DFT results

When a neutral Au-on-Sb antisite in Au2Ga2Sb (P63/mmc) (30-atom cell, from the pure elements) is calculated with r²SCAN+SOC, the formation energy is 0.00 eV.
We ran HSE06 on ordered Ga₀.₅Al₀.₅Sb(100) surface (Pmn2₁) (d_slab = 4.3 Å) and found that its calculated smallest direct gap is 2.042 eV.
When a neutral Ni monovacancy (V(Ni)) (site 2 of 4) in ScNi₈Au₃ (R3m) (36-atom simulation cell, with respect to the elemental phases) is calculated with PET-OMat-S (machine-learned potential), the formation energy is 1.08 eV.
When Mg on the Pt site (Mg(Pt)) in L12 MnPt₃ (Pm3̄m) (substitution level 1/24) is calculated with MACE-MPA-0 (machine-learned potential), the substitution energy is -0.77 eV.